Calculated properties

[LDA+SOC] In2Te (P63/mmc): density of states within about 0.2 eV of the Fermi level = 0.285 states/eV per atom
[LDA] Mo8Co (I4/mmm): density of states within about 0.2 eV of the Fermi level = 0.966 states/eV per atom, spin polarisation near the Fermi level = -2.39 %, largest spin moment on one atom = 1.428 μB
[r2SCAN] Ru4Co5 (No. 139): density of states within about 0.2 eV of the Fermi level = 0.872 states/eV per atom, spin polarisation near the Fermi level = -18.96 %, shear modulus (Hill average) = 114.0 GPa, Young's modulus (Hill average) = 292.7 GPa, elastic constant C11 = 420.7 GPa, elastic constant C12 = 73.56 GPa
[LAK] Ag2Al (Cmmm), +1% uniaxial strain along [010]: density of states within about 0.2 eV of the Fermi level = 0.236 states/eV per atom
[PBEsol+SOC] PdHg2Zn2 (R-3m): density of states within about 0.2 eV of the Fermi level = 0.263 states/eV per atom
[HISS] UNi5Al2 (No. 139): density of states within about 0.2 eV of the Fermi level = 0.228 states/eV per atom, spin polarisation near the Fermi level = 0.07 %, largest spin moment on one atom = 1.812 μB
[r2SCAN] L12 Fe3Ga: density of states within about 0.2 eV of the Fermi level = 0.401 states/eV per atom, mean Fermi velocity = 3.575 10⁵ m/s, spin polarisation near the Fermi level = -43.42 %, shear modulus (Hill average) = 57.70 GPa, Young's modulus (Hill average) = 155.5 GPa, elastic constant C11 = 190.7 GPa
[r2SCAN] Ca2Au4Zn3Ga (No. 115), ε_[110] = -3%, uniaxial (remark: doubtful): density of states within about 0.2 eV of the Fermi level = 0.389 states/eV per atom
[LDA (VWN)] VRe2 (No. 227), in the VMn2 lattice: density of states within about 0.2 eV of the Fermi level = 1.142 states/eV per atom
[r2SCAN] CrTi3C2N2 (P3m1), on the lattice of CrMo3C2N2: density of states within about 0.2 eV of the Fermi level = 0.409 states/eV per atom
[r2SCAN] Cu7Pb (No. 139), in the Fe7Pb lattice: density of states within about 0.2 eV of the Fermi level = 0.289 states/eV per atom
[WC] Mg2RhAl3 (R-3m), at 15 GPa: density of states within about 0.2 eV of the Fermi level = 0.302 states/eV per atom